{"compound": "VAl4", "space_group": "Im-3m", "method": "r2SCAN+SOC", "magnetic moment per atom [μB per atom]": 0.20}
{"compound": "V₂Pd₃Pt₃", "space_group": "Pmmm", "method": "PBEsol+SOC", "magnetic moment per atom [μB per atom]": 0.09}